Simulation summary

We ran RPBE//r2SCAN+rVV10 on the reaction NMe3 → C3H8N* + H* (by C-H scission; NMe3 = trimethylamine) on bare W(110) (1.13 nm² cell) (remark: not checked against measurements) and found that its reaction energy to the adsorbed products relative to the separated reactants (annealed surface) is -0.73 eV.

When the band of the Si-H stretch of SiH2 bonded to Cl and Ge (2 modes per cell) at the reacting site before the step SiH2Cl* → SiH* + HCl(g) (at two bonded surface atoms (Ge-SiH2Cl and Ge-H)) on Si(110) covered with hydrogen except at the reacting site (1.3 nm² cell) is calculated with r2SCAN+rVV10 (remark: not checked against measurements; this method's intensities are noisy on Si and Ge, and weak ones by twofold or more), the IR band intensity per simulation cell (electric field along the surface normal) is 4.4 km/mol.

When gaseous TaF5(CO)⁻ (doublet, anion of: carbonylpentafluorotantalum) is calculated with ωB97X-D3(BJ), the max. Hirshfeld spin on any one F atom is 0.05 and the unpaired spin population on the carbon monoxide ligand from Hirshfeld analysis is 0.51.

When an O atom (bonded to 1 Ga and 3 Zn; 2.89 Å from the defect) at an O vacancy holding two H (charge +2; as one H on metal and a hydroxyl; the missing O was bonded to 3 In and 1 Ga; nearest metals In at 2.1 Å, In at 2.2 Å, Ga at 2.3 Å, In at 2.4 Å and Ga at 3.4 Å) in InGaZnO4 in the amorphous state is calculated with r²SCAN (remark: not checked against measurements; a learned potential made the glass; without the cell's charged background, about 0.2 eV higher per unit of positive charge; with the core hole its sign may differ), the initial-state ΔBE(O 1s) vs. the O mean in the defect-free film is 0.27 eV and the defect-induced initial-state shift in the O 1s binding energy of the same atom is -0.19 eV.

When a vacancy on the O sublattice at the 180° ferroelectric domain wall on (010) in polar orthorhombic (Pca2₁) HfO2 (with the tetragonal pattern reversed and the polar layers in register, which is locally Pbca, charge +2, defect at (0.25, 0.25, 0.25) of the non-polar parent's cell, 4-fold O site, one defect per 53 Å² of wall, wall moving with oxygen crossing the cation plane) is calculated with r2SCAN on r2SCAN+rVV10 geometries (remark: not checked against measurements), the domain-wall motion barrier without the defect, for the same wall area is 0.856 eV.

When the reaction NH3(g) → N(surface) + 3/2 H2(g) on N-adsorbed Cu(111) (θ = 13.7 N/nm², initially adsorbate-free surface) (0.66 nm² cell) is calculated with rev-vdW-DF2//r2SCAN+rVV10 (remark: r2SCAN+rVV10 missed its lab check; a rebuilt layer, which a real surface needn't reach), the average reaction energy from zero to this coverage is 1.94 eV.

When an O atom (bonded to 2 In and 1 Ga; 3.56 Å from the defect) at interstitial H (charge -1; as H on metal; nearest metals In at 1.7 Å, In at 2.0 Å, Ga at 2.6 Å, Ga at 2.7 Å and Ga at 3.5 Å) in amorphous mixed oxide of indium, gallium and zinc in the atomic proportions 3:2:1 is calculated with LAK on r2SCAN geometries (remark: such values missed their lab check; a learned potential made the glass; usually not the lowest form at this charge), the ¹⁷O NMR quadrupolar coupling parameter C_Q is 5.15 MHz.

We ran r²SCAN on cleavage through a sheet of Mo on Al sites in the (111) plane of Al in Fm-3m (3.63 Mo per nm² or 1 per 4 primitive cells of the plane, neutral cell, cut between atomic planes 2.30 Å apart) and found that its normal traction Tn at rigid opening δ = 2.2 Å is 2.91 GPa.

When (dimethylamino)dimethyl(3,3,3-trifluoropropyl)silane adsorbed on methylated a-SiO2 slab modeling SiOCH, bearing 2.8 Si-CH3 groups and 1.4 OH groups per nm² (1.45 nm² cell, gas at 10 Pa) is calculated with transition-state theory on rev-vdW-DF2//r2SCAN+rVV10 (remark: not checked against measurements; one patch of a glass that a learned potential made; the slab may have a lower form), the log₁₀ of the equilibrium fractional surface coverage of the undissociated molecule at 250 °C, reactions excluded is -7.1.

When surface-bound CH4 on silicon-terminated Mo5Si3(110) is calculated with detailed balance with unit sticking on optB88-vdW//rev-vdW-DF2 (remark: the same calculation in rev-vdW-DF2 missed its lab check on binding energies), the log₁₀ of the desorption rate coefficient in s⁻¹ at 200 °C is 10.7, the log₁₀ of the desorption rate coefficient in s⁻¹ at 300 °C is 10.9 and the log₁₀ of the desorption rate coefficient in s⁻¹ at 400 °C is 10.9.

We ran r2SCAN+rVV10 on monolayer MoSe2 sandwiched between two WSe2 monolayers with the bottom-to-top stacking sequence AbA CaC AcA (sites lettered from the bottom, anions in capitals, strained to a common lattice) (remark: not checked against measurements) and found that its unit-cell parameter is 3.303 Å, its biaxial strain ε applied to the WSe2 layer is -0.01 %, its biaxial strain ε applied to the MoSe2 layer is 0.02 %, its binding energy per pair of adjacent layers is 21.89 meV/Å², its potential step ΔV (upper minus lower vacuum) is 47.9 mV and its 2D sheet polarization normal to the plane (positive toward the top) is 0.424 pC/m.

We ran DD-RSH-CAM on the Na_i defect in t-zirconia and found that its distance between Na and its nearest neighbor O in the +1 charge state is 2.17 Å and its distance between Na and its nearest neighbor O in the 0 charge state is 2.18 Å.

We ran GGA-PBEsol on Ru (ruthenium) in P6_3/mmc, No. 194 (under a constant hydrostatic tension of 2 GPa, in tension along [0001], other stresses relaxed, stress and strain counted from the hydrostatic state) and found that its true axial stress σt under 1% tensile strain is 5.79 GPa, its true axial stress σt under 2.5% tensile strain is 14.0 GPa and its true axial stress σt under 5% tensile strain is 26.0 GPa.

When the Vac_Si defect in β-silicon nitride (charge 0, spin 1, about Cs symmetry, nucleus: Si with 4 N at 1.71 to 1.74 Å, 1.71 Å from the atom with the most spin, mean of 2 alike) is calculated with HSE (remark: the isotropic part lacks core polarization), the A_iso(²⁹Si) is 14.8 MHz and the A_dip(²⁹Si) (A∥ = A_iso + 2A_dip) is -0.34 MHz.

When the reaction Mo((CH3)3CN)2(N(CH3)2)2* → Mo((CH3)3CN)2(CH3NCH2)(N(CH3)2)* + H* on Mo(110) precovered with 9.1 O per nm² (1.75 nm² cell) is calculated with optB88-vdW//rev-vdW-DF2 (remark: the same calculation in rev-vdW-DF2 missed its lab check on clean surfaces' barriers; the barrier may be too high, as the path starts above the reactants' lowest state; the layer rearranges into a higher form than its reference, and a lower one may exist), the Ea,app (from the gas-phase reactant) is -2.48 eV and the ETS(covered) − ETS(clean), both relative to the gas phase is 1.71 eV.

We ran RPBE + defect scattering theory on the Cl_i defect in Ru2Si in Pnma, No. 62 (remark: not checked against measurements; a host atom left its site as it relaxed) and found that its Δρ0,avg/c in the dilute limit is 52.9 μΩ cm per at.%.